First-principles data

optB88-vdW//rev-vdW-DF2 run on SiH3N(CH3)2* → SiH2N(CH3)2* + H* on Si-terminated tetragonal MoSi2(112) with 16.9 preadsorbed Si atoms/nm², surface cell area 1.24 nm² (remark: the same calculation in rev-vdW-DF2 missed its lab check on clean surfaces' barriers; the layer has a lower arrangement that the search missed; the surface itself rearranges; the layer rearranges into a lower form than its reference; it binds differently on the clean surface) finished: transition-state energy relative to that on the clean surface, both referenced to the gas phase = 0.59 eV
RPBE on r²SCAN geometries run on fluorinated m-HfO2(-111) (18.3 F/nm²), one impact of a neutral 75 eV Ar atom, along the surface normal, aimed 0.1 Å off the outermost atom (F), line of flight 0.08 Å from F located 1.8 Å above the top and 0.69 Å from Hf at the top, substrate at 0 K (remark: not checked against measurements; one trajectory, not a mean) finished: net impact-induced energy change after slab relaxation, counting departed species at rest and taking the unimpacted slab plus free projectile as zero = 5.35 eV
HSE06 on r²SCAN geometries run on amorphous 3:2:1 indium-gallium-zinc oxide, 24 Ga atoms, undefected host, quenched structure no. 4 (remark: such values missed their lab check; a learned potential made the glass) finished: average absolute nuclear quadrupole coupling constant C_Q of ⁷¹Ga across all sites = 18.5 MHz, mean absolute ⁷¹Ga C_Q of the 14 GaO4 sites = 15.8 MHz, mean absolute ⁷¹Ga C_Q of the 10 GaO5 sites = 22.4 MHz
r²SCAN+rVV10 run on initially bare β-Si3N4(10-10), after adsorbing 3.0 H per nm², 1.32 nm² cell (remark: a rebuilt layer, which a real surface needn't reach) finished: mean QTAIM (Bader) atomic charge of added H bonded to 1 N = 0.45 e, mean H-N bond length for added H bonded to 1 N = 1.020 Å
LC-ωPBE-D3(BJ)/SMD//B3LYP-D4 run on splitting of the B(OH)2-OSi(OH)3 cluster (borosilicate glass model) at its B-O linkage by F⁻ in aqueous medium, microsolvated by 4 extra waters, 1 mol/L etchant, associative route (remark: this method missed its lab check; the change with temperature is unreliable) finished: base-10 logarithm of the per-bond Eyring rate in s⁻¹ at 80 °C and an etchant concentration of 1 mol L⁻¹ = 2.1
DFT-HSE06 run on α-Al2O3, Ga atom occupying an Al lattice site paired with a Hf atom occupying an Al lattice site, charge 0, spin 1/2, about C3 symmetry, nucleus: Ga with 3 O at 1.87 Å, part of the defect and with the most spin (remark: this charge is never the stable one) finished: ⁶⁹Ga nuclear quadrupole coupling eQV_zz/h = -4.19 MHz, quadrupolar asymmetry parameter ηQ = 0.00, N↑ − N↓ in the atom's Voronoi cell = 0.332 electrons, local s-channel spin population (PAW-sphere projection) = 0.188 electrons, Np↑ − Np↓ in the atom's PAW sphere = 0.114 electrons, d-projected spin magnetization within the atom's PAW sphere = 0.012 electrons
harmonic transition-state theory on RPBE//rev-vdW-DF2 run on reaction Ti(N(CH3)2)2(Cp)* → Ti(N(CH3)2)(Cp)* + N(CH3)2* on Si/Ti-terminated C54-TiSi2(131) (axes a < b < c) (remark: no saddle was found on the path) finished: log10 of the forward rate coefficient in s⁻¹ at 200 °C = 13.0, log10 of the forward rate coefficient in s⁻¹ at 300 °C = 13.1, log10 of the forward rate coefficient in s⁻¹ at 400 °C = 13.1, log10 of the reverse rate constant in s⁻¹ at 300 °C, per site at unit coverages = 3.0
transition-state theory on RPBE with r²SCAN+rVV10's prefactor run on single Rh atom adsorbed on Mg(0001) (remark: the same calculation in r2SCAN+rVV10 missed its lab check on barriers) finished: adatom hop rate per path along the easy diffusion direction at 25 °C = 1.1e+09 s⁻¹, adatom hop rate per path along the easy diffusion direction at 100 °C = 5.4e+09 s⁻¹, adatom hop rate per path along the easy diffusion direction at 250 °C = 3.2e+10 s⁻¹, adatom hop rate per path along the easy diffusion direction at 400 °C = 8.5e+10 s⁻¹